Cl diffusion along the coincidence interface of Cu(111) with Ta-terminated rock-salt TaN(111), 13:9 surface unit cells, twist angle 13.9°, in-plane strain in TaN of -2.3% and -2.3% by r²SCAN (remark: this method missed its lab check; an idealized interface) → energy of the substitutional Cl above the most stable state of Cl there 0.54 eV, energy of the pair of substitutional Cl and a vacancy on Cu sites above the most stable state of Cl there 0.00 eV